Simulation summary

formula	theory	log10 of the holes per cm³	acceptor level [eV]	log10 of the compensating charge per cm³	supersaturation [eV]
SiC (polytype 4H, dopant Al, dopant concentration 10^18.9/cm³, growth temp. 1525 °C, anion share 1)	VASP (PBEsol with hybrid band edges)	16.55	0.354	15.28	-0.251